Calculations on an atomically thin sheet of PtTiSe₂Te₂ (Pm) (2L) with r2SCAN+D3(BJ) yield a calculated bandgap energy of 0.0 eV. Calculations on a sheet of ZnCl2 (P42/nmc) (2 layers) with PBE+D3 yield a calculated bandgap energy of 4.1 eV. Calculations on a B2 rhodium aluminide(110) slab (12.7-Å-thick slab) with WC yield a calculated bandgap energy of 0.0 eV. With HSE06@PBE, we obtain for a (100) film of PdPtS2 (about 9 Å thick ({101} on the underlying tetragonal axes), with Se for the outermost S) a calculated bandgap energy of 0.9 eV. Calculations on a B1 lutetium(III) nitride(001) slab (14.1-Å-thick slab) with HSE06 yield a calculated bandgap energy of 1.1 eV. When bulk LuN (rock-salt, Fm-3m) is measured, the band gap is 1.6 eV. With PBE0@PBE, we obtain for Li₅Na₃O₄ (P-43m) a calculated bandgap energy of 5.7 eV. With HSE06@PBE, we obtain for Tl₉Sb₂AsS₉ (P3m1) a calculated bandgap energy of 2.1 eV. Calculations on an atomically thin sheet of WSeTe (P6₃mc) (number of layers: 1) with PBE+D3(BJ) yield a calculated bandgap energy of 1.4 eV.